Ba substituting for Rb in RbNbOBr4 in C2 (1 in 4) was studied in r2SCAN+D3(BJ), where its net spin moment of the cell equals 1 μB and its largest spin moment on one atom equals 0.228 μB.
Mg4PdZn2 in R-3m, rhombohedral was studied in r2SCAN, where its lattice constant a equals 4.537 Å, its lattice constant c equals 21.75 Å, its density equals 4.296 g/cm³, its mean distance to the nearest neighbour equals 2.718 Å and its shortest distance between two atoms equals 2.691 Å.
Within r2SCAN, the point defect Cd_Cu in YCu2O4 in C2/c, monoclinic (1 out of 8) is found to have a lattice constant a of 7.806 Å, a lattice constant b of 9.625 Å, a lattice constant c of 5.622 Å, a mean distance from the doped site to its 4 nearest neighbours of 2.188 Å and a change in volume per atom of 2.840 %.
Within r2SCAN, RuPt2NiAl4 in I4/mmm, tetragonal is found to have a lattice constant a of 5.775 Å and a lattice constant c of 6.457 Å.
The (100) facet of Ta7Mo in I4/mmm, tetragonal (9.2 Å slab) was studied in PBEsol, where its surface energy equals 2.65 J/m².
The (100) facet of SrIrBN in P4/nmm, tetragonal (9.4 Å slab) was studied in PBEsol, where its density of states within about 0.2 eV of the Fermi level equals 0.617 states/eV per atom.
Within SevenNet-0 (machine-learned potential), the point defect Si_Rh× in La2RhSi3 in P6/mmm, hexagonal (24-atom host supercell, chemical potentials taken from the elemental phases) is found to have a formation energy of 1.37 eV.
Within HSE06, the point defect Zr_Y in YZnNiGe2 in I-4m2, tetragonal (1 out of 5) is found to have a density of states within about 0.4 eV of the Fermi level of 0.182 states/eV per atom.